Simulation summary

We ran PBEsol on orthorhombic ScNbO<sub>4</sub> (space group Pmn2<sub>1</sub>, no. 31) (uniaxial strain ∥ [001]: -3%, transverse dimensions constant) and found that its total energy per atom referenced to zero strain is 9.459 meV atom⁻¹ and its axial stress under uniaxial loading (tensile positive) is -8.753 GPa.

We ran MACE-MPA-0 (machine-learned potential) on rhombohedral RuCo (space group R-3m, no. 166) ([11-20]–[0001] shear strain: +2.25%) (remark: not the ground state) and found that its total energy per atom referenced to zero strain is 2.674 meV atom⁻¹ and its τ<sub>shear</sub> is 3.016 GPa.

When orthorhombic RuCo<sub>2</sub>PtAl<sub>4</sub> (space group Cmmm, no. 65) (-1% (001) biaxial strain) is calculated with SevenNet-0 (machine-learned potential), the total energy per atom referenced to zero strain is 1.364 meV atom⁻¹ and the mean in-plane stress σ<sub>∥</sub> (positive = tensile) is -1.653 GPa.

When WMo2 (space group P-3m1) (-2.4% uniaxial strain along [0001]) is calculated with PET-OMAD-S (machine-learned potential), the total energy per atom referenced to zero strain is 7.412 meV atom⁻¹ and the axial stress under uniaxial loading (tensile positive) is -6.699 GPa.

We ran PET-OMAD-S (machine-learned potential) on tetragonal ordered ZnS<sub>0.25</sub>Se<sub>0.5</sub>Te<sub>0.25</sub> (space group I-4, no. 82) (uniaxial strain ∥ [100]: +2.25%, transverse dimensions constant) and found that its total energy per atom referenced to zero strain is 2.958 meV atom⁻¹ and its axial stress under uniaxial loading (tensile positive) is 1.837 GPa.

We ran PBE on rock salt AlN (ε<sub>biax</sub> = -4.5% in the (110) plane, all other strains zero) and found that its total energy per atom referenced to zero strain is 81.55 meV atom⁻¹ and its mean in-plane stress σ<sub>∥</sub> (positive = tensile) is -37.67 GPa.

We ran PET-OMat-S (machine-learned potential) on orthorhombic Fe<sub>3</sub>C (space group Pnma, no. 62) (-1.6% (001) biaxial strain) and found that its total energy per atom referenced to zero strain is 5.279 meV atom⁻¹ and its mean in-plane stress σ<sub>∥</sub> (positive = tensile) is -5.524 GPa.

We ran r2SCAN on trigonal BaSb<sub>2</sub>O<sub>6</sub> (space group P-31m, no. 162) (ε<sub>biax</sub> = +2.4% in the (0001) plane, all other strains zero) and found that its total energy per atom referenced to zero strain is 17.25 meV atom⁻¹ and its mean in-plane stress σ<sub>∥</sub> (positive = tensile) is 6.925 GPa.

We ran PET-MAD-S 1.6 (machine-learned potential) on an atomically thin sheet of Hf<sub>2</sub>TaS<sub>2</sub>Se<sub>4</sub> (-0.75% in-plane biaxial strain) and found that its total energy per atom referenced to zero strain is 1.226 meV atom⁻¹ and its average in-plane stress (tensile positive) is -0.692 N/m.

When orthorhombic ZrAu<sub>4</sub> (space group Pnma, no. 62) ([100]–[010] shear strain: +3.38%) is calculated with EAM (force field), the total energy per atom referenced to zero strain is 1.213 meV atom⁻¹ and the τ<sub>shear</sub> is 0.601 GPa.

We ran PET-OMat-S (machine-learned potential) on an atomically thin sheet of BiCl<sub>3</sub> (+1.2% in-plane biaxial strain) and found that its total energy per atom referenced to zero strain is 0.928 meV atom⁻¹ and its average in-plane stress (tensile positive) is 0.222 N/m.

When Sr2CaTi2O7 (space group I4mm) (+1.5% uniaxial strain along [001]) is calculated with MACE-MPA-0 (machine-learned potential), the total energy per atom referenced to zero strain is 1.747 meV atom⁻¹ and the axial stress under uniaxial loading (tensile positive) is 2.846 GPa.